First-principles data

Q: What does r2SCAN+rVV10 give for the band of the bend of OH bonded to Mo (one mode per cell) at the reacting site after the step O-MoCl4* + H2O → O-MoCl3(OH)* + HCl (earlier: MoCl5 binds at O-H and loses Cl as HCl) on hydroxyl-terminated α-Al₂O₃(0001) (15.3 μ-OH/nm²) (1.4 nm² per periodic cell) (remark: not checked against measurements; the product may have lower forms)?
A: The absolute IR intensity A per cell (E-field perpendicular to the surface) is 2.3 km/mol.

Task: estimate the PBEsol result for the band of the O-H stretch of weakly hydrogen-bonded OH bonded to Ga (one mode per cell) at the reacting site after the step O-HfCl3* + H2O → O-HfCl2(OH)* + HCl (earlier: HfCl4 binds at O-H and loses Cl as HCl) on amorphous InGaZnO4 with 6.9 OH per nm² (1.2 nm² cell) (remark: not checked against measurements; one small patch, and a learned potential made the glass; other bonds also changed, which the equation doesn't show; the product may have lower forms; rough, from few k-points).
Answer: in-plane IR intensity per cell (x + y) 280 km/mol